{"compound": "PaB12", "space_group": "Fm-3m", "system": "wavelength: 633, thickness: 10", "method": "r2SCAN, from the optical spectrum", "free-carrier plasma frequency ω_p [eV]": 4.56}
{"compound": "Tl3Ag2Te6", "space_group": "I4/mmm", "system": "wavelength: 633, thickness: 10", "method": "PBEsol, from the optical spectrum", "free-carrier plasma frequency ω_p [eV]": 5.57}
{"compound": "CaPd2Sn", "space_group": "Fm-3m", "system": "wavelength: 633, thickness: 10", "method": "PBEsol, from the optical spectrum", "free-carrier plasma frequency ω_p [eV]": 6.33}
{"compound": "TiMoRe2", "space_group": "Fm-3m", "method": "r2SCAN, from the optical spectrum", "free-carrier plasma frequency ω_p [eV]": 3.93}
{"compound": "L12 Pt3Ge", "system": "wavelength: 800, thickness: 10", "method": "PBEsol, from the optical spectrum", "free-carrier plasma frequency ω_p [eV]": 2.87}
{"compound": "Sr4C13P2", "space_group": "P-3", "method": "r2SCAN+rVV10, from the optical spectrum", "free-carrier plasma frequency ω_p [eV]": 3.34}
{"compound": "Ba2SrHg2", "space_group": "I4/mmm", "method": "r2SCAN+rVV10, from the optical spectrum", "free-carrier plasma frequency ω_p [eV]": 3.38}
{"compound": "BiTe2", "space_group": "P4/nmm", "method": "r2SCAN+rVV10, from the optical spectrum", "free-carrier plasma frequency ω_p [eV]": 6.56}